Calculated properties

In0.8125Ga0.1875P–Cd0.875Mg0.125S0.8125Te0.1875 heterointerface grown on InP(110); HSE06 + SOC (remark: this method failed a lab check: barrier for electrons); electron barrier from the first layer into the second -0.0454 eV